Task: estimate the r2SCAN+rVV10 result for a surface O atom (bonded to Si; accepting an H bond from N, accepting an H bond from O; 0.1 Å below the adsorbate-free surface's top heavy atom) beside reacted tBuNH2 (turned into C4H12N (with H from the slab, with no bond to the surface)) on amorphous SiO2 surface at a coverage of 4.1 OH per nm² (coverage 0.69 per nm²) (remark: one small patch, and a learned potential made the glass; the surface is metastable, as it has a lower form; other products may be lower).
Answer: bond length O-Si 1.58 Å, hydrogen-bond length from H to its acceptor (accepted from O) 1.40 Å and hydrogen-bond length from H to its acceptor (accepted from N) 1.51 Å

Q: What does r2SCAN+rVV10 give for an O atom (bonded to 2 Si; one of 4 alike) of gaseous octamethylcyclotetrasiloxane (OMCTS) (isolated molecule)?
A: The bond length O-Si is 1.64 Å.

Q: What does HSE06 at r2SCAN's lattice give for the oxygen-oxygen pair (O_i–O_i) in beta-Si3N4 (charge -1, C1 symmetry)?
A: The bond length O-Si (the shortest at the defect) is 1.589 Å, the mean distance from O to 2 Si neighbours (for the defect's O with the longer distance to its nearest Si) is 1.660 Å and the bond length N-N (at the defect) is 1.358 Å.

Task: estimate the r2SCAN+rVV10 result for a surface O atom (bonded to Si; accepting 2 H bonds from O; level with the adsorbate-free surface's top heavy atom) beside reacted 1,3-dimethylimidazol-2-ylidene (turned into C5H9N2 (with H from the slab, with no bond to the surface)) on 4H-SiC(0001), with one OH on each top Si atom (coverage 1.02 per nm²) (remark: an idealized termination; other products may be lower).
Answer: bond length O-Si 1.60 Å and shortest hydrogen-bond length from H to its acceptor (accepted from O) 1.74 Å

Q: What does r2SCAN+rVV10 give for a surface O atom (bonded to Si, and to Mo of the adsorbate; level with the adsorbate-free surface's top heavy atom) beside the adsorbed product of the step O-H* + MoO2Cl2 → O-MoO2Cl* + HCl on Si(100)(2×1) with 0.5 ML OH and 0.5 ML H paired on each dimer, with OH confined to one side of the row (coverage 0.85 per nm²) (remark: the product may have lower forms)?
A: The bond length O-Si is 1.68 Å and the bond length O-Mo (to the adsorbate) is 1.86 Å.

Task: estimate the r²SCAN result for the oxygen-fluorine pair (O_i–F_i) in zinc-blende Si0.5Ge0.5 (an ordered alloy, charge -1, Cs symmetry) (remark: the defect has a further local mode, which wasn't calculated).
Answer: bond length O-Si (at the defect, 64-site cell, one k-point) 1.629 Å, bond length F-Si (at the defect, 64-site cell, one k-point) 1.779 Å and net spin moment 0 μB